compound	symmetry	case	functional	remark	E_surf [J/m2]
Mg2V2O7	C2/m	(110) surface, 15.1 Å film	HISS	doubtful: it includes the strain energy of another functional's geometry	0.57
orthorhombic Ru2PtCuAl2	Cmmm	(010) face, slab thickness = 12.6 Å	HISS+SOC	doubtful: it includes the strain energy of another functional's geometry	2.80
tetragonal WCu4Al3	P4/mmm	(110) face, slab thickness = 5.8 Å	EAM (force field)	-	1.57
trigonal Pt3CuAl6	P3m1	(11-20) face, slab thickness = 4.2 Å	DFT-HSE06	doubtful: it includes the strain energy of another functional's geometry	1.50
orthorhombic Au5Ag6Ga	Immm	(001) face, slab thickness = 11.9 Å	DFT-HSE06	doubtful: it includes the strain energy of another functional's geometry	0.89
tetragonal Y2Rh2Au	P4/mbm	(100) face, slab thickness = 7.1 Å	DFT-PBEsol	-	1.61
hexagonal Ti3Sn	-	(10-10) face, slab thickness = 10.1 Å	rev-vdW-DF2	doubtful: it includes the strain energy of another functional's geometry	1.74
Hf5Mn4Ru	P4/mmm	(110) surface, 4.4 Å film	DFT-PBEsol	-	2.18
RbLiSe	P4/nmm	(100) surface, 6.8 Å film	vdW-DF-C09	doubtful: it includes the strain energy of another functional's geometry	0.55
tetragonal Ag2Cu3	P4/mmm	(101) face, slab thickness = 8.3 Å	DFT-PBEsol	-	1.55
tetragonal Rh4InSn6	I-42m	(001) face, slab thickness = 9.7 Å	WC	doubtful: it includes the strain energy of another functional's geometry	1.08
orthorhombic HfZr2Rh2NiAl3	Amm2	(010) face, slab thickness = 6.1 Å	DFT-r2SCAN	-	2.14
tetragonal Ti2TaGe2	P4/mbm	(100) face, slab thickness = 10.2 Å	r²SCAN+D3(BJ)-ATM	-	2.74
tetragonal ordered BaSe0.5Te0.5	P4/mmm	(110) face, slab thickness = 6.8 Å	optB86b-vdW	doubtful: it includes the strain energy of another functional's geometry	0.39
tetragonal Sr4Zn	I4/m	(101) face, slab thickness = 11.2 Å	WC	doubtful: it includes the strain energy of another functional's geometry	0.75
orthorhombic Ca2Ni2GaC	Immm	(100) face, slab thickness = 6.0 Å	MACE-MPA-0 (machine-learned potential)	-	1.10